First-principles data

Formula, Space group, Method, Result
chromium niobium oxide CrNbO4, "Pbcn, no. 60", r2SCAN+U, magnitude of C_Q(Nb) 29.6 MHz; Nb NQR frequency ν_NQR (highest line) 4.52 MHz
LaVSn3 intermetallic, "P6_3/mmc, no. 194", r²SCAN, magnitude of C_Q(V) 1.82 MHz; V NQR frequency ν_NQR (highest line) 0.390 MHz; electric field gradient V_zz at Sn 6.09 ×10²¹ V/m²; quadrupole asymmetry parameter for tin 0.47
lithium copper thorium selenide LiCuThSe3, "Cmcm, no. 63", r²SCAN, magnitude of C_Q(Cu) 1.89 MHz; Cu NQR frequency ν_NQR (highest line) 0.985 MHz; electric field gradient V_zz at Th 11.1 ×10²¹ V/m²; quadrupole asymmetry parameter for thorium 0.69; magnitude of C_Q(Th) 837 MHz; Th NQR frequency ν_NQR (highest line) 233 MHz
VRu3Ga2, P4/mmm, r²SCAN, magnitude of C_Q(Ga) 3.46 MHz; Ga NQR frequency ν_NQR (highest line) 1.73 MHz